Simulation summary

According to r2SCAN+rVV10, the clean Au(100) surface after uptake of 8.9 H atoms/nm² (1.34 nm² cell) has a mean Bader charge of added H bonded to 2 Au of -0.06 e and a mean H-Au bond length for added H bonded to 2 Au of 1.766 Å.
According to r2SCAN+rVV10//rev-vdW-DF2, SiCl$_4$ on Cl-precovered (6.2 Cl/nm²) Ru/Si-terminated CsCl-type RuSi(110) (0.97 nm² cell) (remark: the same calculation in rev-vdW-DF2 missed its lab check on clean surfaces) has an adsorption energy E$_{ads}$ (negative = bound) of -0.38 eV and a weakening of adsorption relative to the clean surface (positive if weaker) of 0.15 eV.
According to r2SCAN+rVV10, RuCp2 adsorbed on α-cristobalite SiO2(101) with 4.9 NH2 per nm² (coverage 0.61 per nm², intact) (remark: the surface is metastable, as it has a lower form) has a surface deformation energy of 0.02 eV, an E$_{def}$(adsorbate) of 0.03 eV, an interaction energy between the deformed adsorbate and the deformed surface of -0.83 eV and an E$_c$^nl contribution to E$_{ads}$ of -0.46 eV.
At the DD-r2SCAN level, the ($\mathrm{Si_{Al}}$ + $\mathrm{C_{O}}$) complex in α-Al$_2$O$_3$ (in its lowest form at each charge) (remark: not checked against measurements) shows a relaxation volume of the defect with charge 0 of 2.7 Å^3.
According to LAK on r2SCAN geometries, an O atom (bonded to 3 In and 1 Zn at 2.01 to 2.23 Å) in amorphous mixed oxide of indium, gallium and zinc in the atomic proportions 5:1:6 (defect-free, quenched sample 7) (remark: such values missed their lab check; a learned potential made the glass) has a C_Q(¹⁷O) of -2.15 MHz.
At the r²SCAN level, an In atom (bonded to 5 O; 3.45 Å from the defect) at an O vacancy with one H 2.1 Å away (charge -1; as H on metal; the missing O was bonded to 1 In and 2 Ga; the metals nearest to the vacant site are Ga at 1.4 Å, In at 1.7 Å, Ga at 2.5 Å, Ga at 3.4 Å and Ga at 3.4 Å) in amorphous In-Ga oxide (In:Ga = 1:1) (remark: not checked against measurements; a learned potential made the glass; the structure isn't a minimum in HSE06; metals trap two of the electrons, and in HSE06 such forms are almost never as stable as charge +1; without the cell's charged background, about 0.2 eV higher per unit of positive charge; with the core hole its sign may differ) shows an In 1s binding energy shift in the initial-state approximation, relative to the In mean in the pristine film of -0.18 eV and an initial-state In 1s core-level shift (CLS) from the same atom's binding energy in the pristine structure of -0.11 eV.
According to CCSD(T)//ωB97X-D3(BJ), the gas-phase dissociative ionization e⁻ + AsMe2(SiMe3) → AsMe(SiMe3) + CH3⁺ + 2 e⁻ (remark: not checked against measurements) has a thermochemical onset at 0 K of 12.48 eV.
According to one-shot HSE06 on r2SCAN+rVV10 orbitals and geometries, free-standing SnO$_2$ in the rutile structure (P42/mnm, (110) slab, thickness = 6 cation layers) (2×1 cell, bare, doped with 2 In for Sn and 1 O vacancy per 43 Å² cell, dopants in the second cation layer) (remark: the same calculation in r2SCAN+rVV10 missed its lab check) has an In segregation energy relative to the film centre, negative when favourable of -0.090 eV per In.
At the r2SCAN ΔSCF on r2SCAN+rVV10 geometries level, a Cl atom (in Cl2Hf; bonded to Hf, and to Hf of the surface) of the adsorbed product of the step O-H* + O-HfCl3* → (O)2HfCl2* + HCl (earlier: HfCl4 binds at O-H and loses Cl as HCl) on amorphous HfO$_2$ with a surface OH density of 6.7 nm⁻² (coverage 0.84 per nm²) (remark: not checked against measurements; one small patch, and a learned potential made the glass; the product may have lower forms) shows a Cl 2p3/2 core-electron binding energy shift (ΔCEBE) relative to Cl bound to Hf in an isolated HfCl$_4$ molecule of -2.98 eV, a Cl 2p3/2 BE shift, initial-state part (reference: Cl bonded to Hf in gas-phase HfCl$_4$) of -1.81 eV and a final-state contribution to the Cl 2p3/2 core-level shift relative to Cl bonded to Hf in gas-phase HfCl$_4$ of -1.17 eV.
According to DD-r2SCAN, $\mathrm{C_{i}}$ in monoclinic ZrO$_2$ (P2$_1$/c, No. 14) (net spin 0 μB at charge +4 and 1 μB at charge +3, in a metastable form at charge +3) (remark: one charge is never the lowest (negative U); such values missed their lab check) has an E(q = +4, R$_{eq}$ of q = +3) − E(q = +4, R$_{eq}$ of q = +4) of 2.18 eV, a mean number of phonons emitted (Huang–Rhys factor) on relaxing in charge state +4 from the charge +3 geometry of 39, an effective vibrational quantum ħΩ at charge +4 along the generalized coordinate Q between charge states +4 and +3 of 53 meV, an E(q = +3, R$_{eq}$ of q = +4) − E(q = +3, R$_{eq}$ of q = +3) of 1.62 eV, a mean number of phonons emitted (Huang–Rhys factor) on relaxing in charge state +3 from the charge +4 geometry of 28 and an effective vibrational quantum ħΩ at charge +3 along the generalized coordinate Q between charge states +4 and +3 of 55 meV.
At the HISS level, a Si vacancy near the interface of Si3N4 on Si(001) (1.2 Å into the Si from interface 1, at a site bonded to 2 N + 2 Si) (remark: one site in one model; the defect moves or rebonds away from this site; includes a wider rearrangement of the stack; its rebonding leaves an atom further out short of a bond; the same calculation in HSE06 missed its lab check) shows a defect level (0/-1) above E$_V$ of silicon of 1.20 eV.
At the r2SCAN ΔSCF on r2SCAN+rVV10 geometries level, a C atom (in CH3; bonded to 3 H, and to Ru of the surface) of reacted Hf(MeCp)2Me(OMe) (split into C13H17HfO (on O) and CH3 (on Ru)) on Ru(0001) slab with an ordered (2×2) overlayer of O adatoms in threefold hcp positions (¼ monolayer) (coverage 0.57 per nm²) (remark: its lab check passed, but had no case like this; other products may be lower) shows a C 1s BE (vs. E$_F$, one-point calibration to experiment) of 282.56 eV.